Simulation summary

formula  symmetry  case  theory  result  lab value
La2NiRh2  Cmce  (110) surface, ending in Ni over LaRh and, on the other side, ending in LaRh over LaRh  r²SCAN  mean surface energy γ 1.18 J/m^2; average tensile surface stress (τ11 + τ22)/2 1.7 N/m  -
Ba₂NiIrIn₄  Amm2, no. 38  (100) slab, top layer a half layer of In, then BaNi and, on the other side, top layer a half layer of In, then In and BaIr  r²SCAN  mean surface energy γ 0.86 J/m^2; average tensile surface stress (τ11 + τ22)/2 0.5 N/m  -
C15 ZrNi₂  -  (111) slab, top layer 3 Ni, then Zr and, on the other side, top layer Zr, then Ni  r²SCAN  mean surface energy γ 2.13 J/m^2; average tensile surface stress (τ11 + τ22)/2 1.7 N/m  -
Gd2Cu2In  P4/mbm  (110) surface, ending in Gd over 2 In and, on the other side, ending in Cu over Gd2Cu2  r²SCAN  mean surface energy γ 1.27 J/m^2; average tensile surface stress (τ11 + τ22)/2 1.1 N/m  -
BaSrAg₂  Amm2, no. 38  (001) slab, top layer Sr, then Ag and, on the other side, top layer Ba, then Ag  r²SCAN  mean surface energy γ 0.36 J/m^2; average tensile surface stress (τ11 + τ22)/2 0.5 N/m  -
ScRu₆P₄  P6̄m2, no. 187  (0001) slab, top layer Ru₃P₃, then ScRu₃P and, on the other side, top layer ScRu₃P, then Ru₃P₃  r²SCAN  mean surface energy γ 2.49 J/m^2; average tensile surface stress (τ11 + τ22)/2 1.8 N/m  -
Ti₂AlN  R3m, no. 160  (011̄2) slab, top layer Al, then Ti and, on the other side, top layer Ti, then N, Ti and Al  r²SCAN  mean surface energy γ 1.92 J/m^2; average tensile surface stress (τ11 + τ22)/2 0.8 N/m  -
AgZn₂InS₄  I4̄2m, no. 121  (110) slab, top layer Zn₂S₂, then AgInS₂ and, on the other side, top layer AgInS₂, then Zn₂S₂  r²SCAN  mean surface energy γ 0.48 J/m^2; occupied surface-state energy relative to the VBM 0.25 eV; average tensile surface stress (τ11 + τ22)/2 0.3 N/m  -
TaFeB  P6̄2m, no. 189  (0001) slab, top layer Fe₃B₂, then Ta₃B and, on the other side, top layer Ta₃B, then Fe₃B₂  r²SCAN  mean surface energy γ 3.63 J/m^2; average tensile surface stress (τ11 + τ22)/2 2.9 N/m  -
beta-W  -  (110) slab, top layer W, then W  r²SCAN  mean surface energy γ 3.79 J/m^2; average tensile surface stress (τ11 + τ22)/2 3.5 N/m  W (Im-3m): mean surface energy = 2.9 J/m² (crystal-vapor)
Rh₂CoSb  I4/mmm, no. 139  (101) slab, top layer Sb, then Rh and, on the other side, top layer Rh, then Co  r²SCAN  mean surface energy γ 1.85 J/m^2; average tensile surface stress (τ11 + τ22)/2 3.1 N/m  -
Cu2In2SiS6  Cc  (20-1) surface, ending in half a plane of S over S  r²SCAN  mean surface energy γ 0.61 J/m^2; average tensile surface stress (τ11 + τ22)/2 0.1 N/m  -
Ti₅B₆  Cmmm, no. 65  (010) slab, top layer Ti, then B and B  r²SCAN  mean surface energy γ 2.18 J/m^2; average tensile surface stress (τ11 + τ22)/2 3.2 N/m  -
Mn₁₁Pd₂₁  P4/mmm, no. 123  (100) slab, top layer Mn₂Pd₆, then Mn₄Pd₄ and, on the other side, top layer Mn₄Pd₄, then MnPd₇  r²SCAN  mean surface energy γ 1.67 J/m^2; average tensile surface stress (τ11 + τ22)/2 1.5 N/m  -
Sr₂CoO₄  I4/mmm, no. 139  (101) slab, top layer CoO, then O and, on the other side, top layer O, then Sr  r²SCAN  mean surface energy γ 1.25 J/m^2; average tensile surface stress (τ11 + τ22)/2 0.7 N/m  -
AgCuCdGeSe₄  I4̄, no. 82  (103) slab, top layer Se, then Ge and, on the other side, top layer Ag, then Se  r²SCAN+rVV10  mean surface energy γ 0.51 J/m^2; average tensile surface stress (τ11 + τ22)/2 0.7 N/m  -
Bi₈Se₃  R3̄m, no. 166  (0001) slab, top layer Bi, then Bi and Se and, on the other side, top layer Bi, then Bi, Bi, Bi and Se  r²SCAN+rVV10  mean surface energy γ 0.27 J/m^2; average tensile surface stress (τ11 + τ22)/2 0.8 N/m  -
La₂YB₁₀O₁₉  C2, no. 5  (001) slab, top layer O, then O and LaBO₂ and, on the other side, top layer O, then LaBO₂  r²SCAN  mean surface energy γ 0.60 J/m^2; average tensile surface stress (τ11 + τ22)/2 2.7 N/m  -
eta-Ti₄Cu₂O  -  (111) slab, top layer 3 Ti, then TiO₃ and, on the other side, top layer 3 Cu, then 3 Ti  r²SCAN  mean surface energy γ 2.09 J/m^2; average tensile surface stress (τ11 + τ22)/2 2.3 N/m  -
Sr₁₁Mg₂Si₁₀  C2/m, no. 12  (001) slab, top layer a half layer of Sr, then Mg and, on the other side, top layer a half layer of Sr, then Sr and Si  r²SCAN  mean surface energy γ 0.85 J/m^2; average tensile surface stress (τ11 + τ22)/2 0.3 N/m  -
HfZrAu₄  P4/mmm, no. 123  (100) slab, top layer HfAu₂, then ZrAu₂ and, on the other side, top layer ZrAu₂, then HfAu₂  r²SCAN  mean surface energy γ 1.88 J/m^2; average tensile surface stress (τ11 + τ22)/2 1.3 N/m  -
Cu₂HgGeSe₂S₂  C2, no. 5  (110) slab, top layer Hg, then Se and, on the other side, top layer S, then Cu  r²SCAN  mean surface energy γ 0.51 J/m^2; average tensile surface stress (τ11 + τ22)/2 0.8 N/m  -
Cd₂SnSiAs₄  I4̄, no. 82  (101) slab, top layer Cd, then As and Sn and, on the other side, top layer As, then Cd  r²SCAN+rVV10  mean surface energy γ 0.82 J/m^2; average tensile surface stress (τ11 + τ22)/2 0.7 N/m  -
SmMgPd  P6̄2m, no. 189  (112̄0) slab, top layer a half layer of Mg, then 2 Sm and, on the other side, top layer a half layer of Mg, then 2 Mg  r²SCAN  mean surface energy γ 1.09 J/m^2; average tensile surface stress (τ11 + τ22)/2 1.1 N/m  -
Sr₈N₄S  F4̄3m, no. 216  (311) slab, top layer N (out of 3 N), then 2 Sr and, on the other side, top layer Sr, then Sr, S, 2 N (out of 3 N) and Sr  r²SCAN+rVV10  mean surface energy γ 0.65 J/m^2; average tensile surface stress (τ11 + τ22)/2 0.6 N/m  -
NaCl-type YTe  -  (111) slab, top layer Y, then Te and, on the other side, top layer Te, then Y  r²SCAN+rVV10  mean surface energy γ 1.06 J/m^2; average tensile surface stress (τ11 + τ22)/2 0.8 N/m  -
Sr₂Ru₇O₁₈  P1̄, no. 2  (010) slab, top layer O, then RuO, O and O and, on the other side, top layer RuO₂, then O  r²SCAN  mean surface energy γ 1.06 J/m^2; average tensile surface stress (τ11 + τ22)/2 0.4 N/m  -
Cu₂SiTe₃  Cc, no. 9  (021) slab, top layer a half layer of Te, then Cu, Te and Cu and, on the other side, top layer a half layer of Te, then Cu, Te and Si  r²SCAN+rVV10  mean surface energy γ 0.58 J/m^2; average tensile surface stress (τ11 + τ22)/2 0.4 N/m  -
Cu₂SnO₃  Imm2, no. 44  (132) slab, top layer Cu, then SnO₂ and, on the other side, top layer CuO, then SnO₂  r²SCAN  mean surface energy γ 0.36 J/m^2; average tensile surface stress (τ11 + τ22)/2 0.9 N/m  -
LaRuSi3  I4mm  (101) surface, ending in half a plane of La over Si  r²SCAN  mean surface energy γ 1.51 J/m^2; average tensile surface stress (τ11 + τ22)/2 1.8 N/m  -
Cu₂ZnSiTe₂Se₂  Fmm2, no. 42  (111) slab, top layer a half layer of Zn, then Se and, on the other side, top layer a half layer of Zn, then Te  r²SCAN  mean surface energy γ 0.36 J/m^2; average tensile surface stress (τ11 + τ22)/2 0.2 N/m  -
Fe₂TiAl  Fm3̄m, no. 225  (100) slab, top layer 2 Fe, then TiAl and, on the other side, top layer TiAl, then 2 Fe  r²SCAN  mean surface energy γ 2.10 J/m^2; average tensile surface stress (τ11 + τ22)/2 2.8 N/m  -